Computed values

| crystal | symmetry | system | theory | remark | result |
|---|---|---|---|---|---|
| bond scission of adsorbed CHCCHCCHCHO that gives CHCCHCCHCO* and H* on ruthenium (0001) | - | - | optB88-vdW//rev-vdW-DF2 | the same calculation in rev-vdW-DF2 missed its lab check | forward activation barrier from the adsorbed reactant 0.09 eV; transition-state level on the energy profile, with the gas-phase reactant as zero -5.90 eV |
| (0001)-oriented LaF3 surface | - | ligand transfer F* + SiBr4 → Br* + SiFBr3, which hands Br to a top La atom (originally bonded to 9 F), 1.33 nm² cell | RPBE//r2SCAN+rVV10 | r2SCAN+rVV10 missed its lab check on barriers | reaction barrier with respect to the adsorbed reactant 0.65 eV; TS energy relative to separated reactants 0.99 eV; E_a,rev (from the adsorbed products) 1.06 eV; overall energy barrier, desorption included (largest energy rise from any state to any later state) 0.99 eV |
| gas-phase reaction of AlF3 with CH3CH(CH3)OH to form Al(CH3CH(CH3)O)F2 by proton transfer and HF elimination | - | - | collision-limit rate theory on ωB97M-V//ωB97X-D3(BJ) | this method missed its lab check on rates; no saddle was found, and the real rate may be far lower; the pair may be trapped as a complex | log10 of an upper bound on the high-pressure-limit rate coefficient in cm³ molecule⁻¹ s⁻¹ at 100 °C -15.7; log10 of an upper bound on the high-pressure-limit rate coefficient in cm³ molecule⁻¹ s⁻¹ at 200 °C -14.6; log10 of an upper bound on the high-pressure-limit rate coefficient in cm³ molecule⁻¹ s⁻¹ at 300 °C -13.9; log10 of an upper bound on the high-pressure-limit rate coefficient in cm³ molecule⁻¹ s⁻¹ at 400 °C -13.4 |
| a-InGaZnO4 (cooling rate 3 K/ps) | - | In atom (bonded to 6 O; 3.93 Å from the defect) at an O vacancy holding one H (charge +1; as H on metal; the missing O was bonded to 3 In; nearest metals In at 1.9 Å, In at 2.2 Å, In at 2.3 Å, Ga at 2.9 Å and Ga at 3.5 Å) | LAK on r2SCAN geometries | such values missed their lab check, which had only other elements; a learned potential made the glass | ¹¹⁵In quadrupole coupling C_Q (eQV_zz/h) -134 MHz |
| C2H2 adsorbed on Si-terminated IrSi(011) (axes b < a < c) | - | - | r2SCAN+rVV10//rev-vdW-DF2 | the same calculation in rev-vdW-DF2 missed its lab check | adsorbate binding energy (negative = attractive) -2.60 eV; formation energy referenced to gas-phase CH4 and H2 2.31 eV |
| GeCl2Br⁻ + Br dissociation channel of electron attachment to an isolated GeCl2Br2 molecule | - | - | ωB97M-V//ωB97X-D3(BJ) | not checked against measurements | minimum energy thermochemically required for the reaction at 0 K -0.82 eV |
| monoclinic (P21/c) ZrO2 with Si on 6.25% of the cation sites and uncompensated vacancies on 3.12% of the O sites | - | stress-free, one quasi-random Zr30Si2O62 cell | DFT-PBEsol | not checked against measurements | calculated bandgap energy (counting any defect levels) 1.07 eV |
| amorphous Ta2O5 with 4.7×10¹⁴ OH/cm² | - | reaction Mo(CO)6 → Mo(CO)5* + CO, 1.27 nm² cell | r2SCAN+rVV10 | one patch of a glass that a learned potential made; the slab has a lower form | length of the new Mo-O bond in the product 2.27 Å |
| ZnO with dual cation substitution by Li (4.17%) and Ga (4.17%) in the layered-hexagonal (h-BN-type) phase, layers held planar | - | stress-free, one quasi-random Zn44Li2Ga2O48 cell | DFT-PBEsol | not checked against measurements | energy above the wurtzite phase 109.5 meV per formula unit |
| Σ49 (853)[-111] symmetric tilt grain boundary in fcc Cu | - | - | DFT-r2SCAN | not checked against measurements | work of separation, W_sep 2.74 J/m^2 |
| Mn_W defect in a free-standing 2H-WSe2 monolayer | - | - | r2SCAN+rVV10 | such values missed their lab check | (+/0) level relative to the valence band maximum 0.35 eV; (+/0) level's depth below the conduction band minimum 1.35 eV; defect level ε(+1/0) with respect to the vacuum level -4.99 eV; (0/-) level relative to the valence band maximum 1.22 eV; (0/-) level's depth below the conduction band minimum 0.48 eV; defect level ε(0/-1) with respect to the vacuum level -4.12 eV |
| clean Si(001)-(2×1) under +1.5% biaxial strain | - | reaction Te (adatom) + Si (top layer) → Te (top layer) + Si (adatom) (incorporation of an adatom), 2.44 nm² cell | RPBE//r2SCAN+rVV10 | not checked against measurements; includes a change in the dimers' buckling and spins | ΔE of incorporation (negative = energetically favorable) 0.64 eV |
| diamond-cubic germanium | - | W_i defect | r2SCAN with HSE06 band edges | an unsure finite-size correction; a lower state may be missing; spin-orbit coupling matters here, and is left out; less sure for a partly filled d or f shell; this method missed its lab check | (+/0) level relative to the valence band maximum 0.45 eV; (+/0) level's depth below the conduction band minimum 0.31 eV |
| a Si dangling bond (backed by two N and one O) near the interface of Si2N2O on Si(001) | - | 3.5 Å into the amorphous Si2N2O from interface 1, total charge 0, reaction: Si• + H2 → Si-H + H | r2SCAN+rVV10 | one path at one site in one model; not checked against measurements | ΔE_IS vs. DB⁰ + H2(g) 0.48 eV; transition-state energy relative to the isolated neutral dangling bond and gas-phase H2 0.72 eV; energy of the final state with respect to the neutral dangling bond plus free H2 0.63 eV; ΔE_rxn (separated reactants → separated products) 0.56 eV |
| clean (100)-oriented TiN surface | - | surface N atom (bonded to 5 Ti, and to W of the adsorbate; level with the adsorbate-free surface's top heavy atom) beside intact adsorbed WF6, coverage 0.86 per nm² | PBEsol ΔSCF on r2SCAN+rVV10 geometries | its lab check passed, but had no case like this | N 1s binding energy (referenced to the Fermi level, calibrated to one measured line) 397.72 eV; nitrogen 1s core-electron binding energy shift (ΔCEBE) from the same level in the substrate 0.29 eV |
| gas-phase reaction Ru(C2H5)Cp(CO)2 + Si(OH)(NH2)3 → Ru(OSi(NH2)3)Cp(CO)2 + C2H6 | - | second reactant: a molecular model of a silanol on nitride; surface modeled: silicon nitride | ωB97X-D3(BJ) | - | newly formed Ru–O bond distance in product 1 2.04 Å; Mayer's bond order for the new ruthenium-oxygen bond in the first-listed product 0.67; Hirshfeld charge of Ru in the first product 0.41 e; distance between the newly bonded H and C atoms in the second product 1.10 Å; Mayer bond order of the second product's new hydrogen–carbon bond 0.98 |
| amorphous Si28B24N54C8H10 cell representing SiBCN with 8 at.% H | - | one H2 molecule, at one cell's lowest site, centred 2.82 Å from the nearest atom of the undisturbed glass, closest contact H to H 2.68 Å, at rest | r2SCAN+rVV10 | the glass is a bond-switching model; for the intact gas, which may also react with the glass | highest harmonic frequency of the guest (host atoms fixed) 4310 cm-1; guest harm. vib. freq. (2nd highest, glass fixed) 350 cm-1; harmonic wavenumber ν̃ of the 3rd highest guest mode in a rigid glass matrix 230 cm-1; guest harm. vib. freq. (4th highest, glass fixed) 170 cm-1 |
| amorphous SiO2 with 4.1×10¹⁴ OH/cm² | - | reaction [C2H3O2]* + HfCp(NMe2)3 → NMe2* + [C2H3O2]Hf(C5H5)(NMe2)2 (HfCp(NMe2)3 = (cyclopentadienyl)tris(dimethylamido)hafnium) at a full inhibitor layer of acetic acid (bound by AcOH + OH* → C2H3O2* + H2O; 3.4 per nm²), less one molecule per cell,, 1.45 nm² cell | HSE06-D3(BJ)//r2SCAN+rVV10 | not checked against measurements; one patch of a glass that a learned potential made; the slab has a lower form | reaction energy with the products still adsorbed, referenced to the separated reactants -0.94 eV |
| the gas-phase dissociation C(OH)2 → C(OH) + OH | - | - | B2GP-PLYP-D3(BJ)//ωB97X-D3(BJ) | not checked against measurements | dissociation energy at 0 K 4.57 eV |
| Th at the coincidence heterointerface of Ir(111) on Si-terminated 3C-SiC(111) | - | one solute atom per 0.77 nm², matched at 4:3 surface cells, rotated by 30°, SiC strained by 1.9% and 1.9% | DFT-r2SCAN | this method missed its lab check; an idealized interface, with no sites tried inside the SiC; the conductor would break within itself first | Rice-Wang change in work of separation per solute atom, solute on the Ir fracture surface (negative if embrittling) -2.61 eV; change in ideal work of separation per area, solute remaining on the Ir surface -0.54 J/m^2 |
| MgCu2-type Al2La | - | r2SCAN structure | HSE06 + Boltzmann transport with a constant relaxation time | the same calculation in r2SCAN missed its lab check on Hall coefficients for a constant mean free path | low-field Hall coefficient R_0 at T = 295 K 3.57 ×10⁻¹⁰ m³/C |
| dissociation of cyclo[CH2CH2CH2CH2CH2CH2]* into cyclo[CH2CH2CH2CH2CH2CH]* and H* on the Si-terminated (112) surface of tetragonal WSi2 | - | - | rev-vdW-DF2 | this method missed its lab check | forward activation barrier from the adsorbed reactant 1.30 eV; transition-state level on the energy profile, with the gas-phase reactant as zero 0.84 eV |
| C (carbon) | Fd-3m | O_C-As_C associate, charge +1, atom: O with 2 C at 1.42 Å and 1 As at 1.77 Å, part of the defect | HSE06 ΔSCF on r2SCAN geometries | such values missed their lab check | O 1s binding energy minus that of interstitial oxygen in charge state 0 2.35 eV |
| gaseous Ni(CO)3(NMe3) | - | name: tricarbonyl(trimethylamine)nickel | r2SCAN-D4//ωB97X-D3(BJ) | not checked against measurements | adiabatic EA with the anion optimized to a complex of weakly interacting fragments 0.72 eV; VDE (fragmented anion, loosely held together) 1.59 eV |